Computed values

With DFT (PBEsol), we obtain for C3 Ta1 V1 W1 [R3] a density of electronic states g(E) within roughly 0.2 eV on either side of the Fermi level of 0.769 states/eV per atom, an arithmetic mean of the Voigt and Reuss shear moduli of 176.8 GPa, a Hill Young's modulus E$_{H}$ of 450.7 GPa, an elastic stiffness constant C$_{11}$ of 547.4 GPa, an elastic stiffness constant C$_{12}$ of 216.0 GPa and an elastic stiffness constant C$_{13}$ of 172.8 GPa.
With WC, we obtain for Cr2 La2 O3 S2 [I4/mmm] (remark: not the ground state) a density of electronic states g(E) within roughly 0.2 eV on either side of the Fermi level of 0.351 states/eV per atom, a spin polarization near the Fermi level of 76.64 % and a maximum spin magnetic moment on a single atom of 3.612 Bohr magnetons.
With r2SCAN+rVV10, we obtain for CrRh4 [I4/m] (-1% uniaxial strain along [100]) a density of electronic states g(E) within roughly 0.2 eV on either side of the Fermi level of 0.941 states/eV per atom, a spin polarization near the Fermi level of 25.14 % and a maximum spin magnetic moment on a single atom of 2.813 Bohr magnetons.
With HSE06 hybrid DFT, we obtain for Cu2 Ga2 Ge1 [P$\bar{3}$m1] a density of electronic states g(E) within roughly 0.2 eV on either side of the Fermi level of 0.280 states/eV per atom.
With HSE06 hybrid DFT, we obtain for ZrHfRu2 [P4/mmm] a density of electronic states g(E) within roughly 0.2 eV on either side of the Fermi level of 0.140 states/eV per atom.
Calculations on Nb1 Ru1 [Pmmn] with vdW-DF2 yield a density of electronic states g(E) within roughly 0.2 eV on either side of the Fermi level of 1.319 states/eV per atom and an average band velocity magnitude at E$_{F}$ of 3.627 10⁵ m/s.
With DFT (PBEsol), we obtain for HgRh2NiC [P4/mmm] a density of electronic states g(E) within roughly 0.2 eV on either side of the Fermi level of 0.307 states/eV per atom, an arithmetic mean of the Voigt and Reuss shear moduli of 87.12 GPa, a Hill Young's modulus E$_{H}$ of 232.6 GPa, an elastic stiffness constant C$_{11}$ of 404.2 GPa, an elastic stiffness constant C$_{12}$ of 154.8 GPa and an elastic stiffness constant C$_{13}$ of 168.4 GPa.
Calculations on B1 Ni2 [P6$_{3}$/mmc] with DFT-LDA yield a density of electronic states g(E) within roughly 0.2 eV on either side of the Fermi level of 0.618 states/eV per atom.